Compound; Space group; Case; Method; Remark; Result
wurtzite ZnO; P63mc; vacancy–vacancy complex (V_O–V_Zn), in the q = 0 charge state; r2SCAN meta-GGA; such values missed their lab check, which had only other elements; initial-state contribution to the Zn 2p XPS binding-energy shift from the pristine crystal, averaged over 2 atoms 4.0 Å from the defect centre -0.43 eV
InGaZnO4; P2/m; lithium–silicon complex (Li_Zn–Si_Ga), host with row-type Ga–Zn order, defect in charge state q = 0; r2SCAN meta-GGA; such values missed their lab check, which had only other elements; "initial-state shift in Zn 2p core-electron binding energy (ΔCEBE) from its perfect-crystal value, for a single atom 2.8 Å from the defect center 0.14 eV; initial-state shift in Ga 2p core-electron binding energy (ΔCEBE) from its perfect-crystal value, for a single atom 2.8 Å from the defect center 0.16 eV; initial-state shift in Ga 2p core-electron binding energy (ΔCEBE) from its perfect-crystal value, for a single atom 3.6 Å from the defect center -0.19 eV; Ga 2p binding energy shift from the defect-free crystal in the initial-state approximation, for one atom 4.3 Å from the defect centre (lower value of 2 site types at this distance) -0.25 eV; initial-state Ga 2p core-level binding energy shift relative to the pristine crystal for an atom 4.3 Å from the defect center (higher value of 2 inequivalent site types at that distance) 0.31 eV; initial-state shift in Zn 2p core-electron binding energy (ΔCEBE) from its perfect-crystal value, for a single atom 4.4 Å from the defect center 0.19 eV"